crystal & method & HSE06-calculated migration energy E_m of Cu_i along the easiest route [eV] \\
\hline
Nd2NiMnO6 double perovskite & a search for hops corrected in HSE06 (with a learned potential, which alone relaxed some or all structures) & 0.638 \\